DFT results

According to DFT-PBEsol, migration of Cl along a Σ3 [1-10](111) symmetric tilt grain boundary in fcc-Cu (remark: the same calculation in r2SCAN missed its lab check) has a vacancy-mediated migration barrier of substitutional Cl on Cu sites along [1-10], as an Cl–vacancy pair of 1.07 eV and a vacancy-mediated migration barrier of substitutional Cl on Cu sites along [11-2], as an Cl–vacancy pair of 1.07 eV.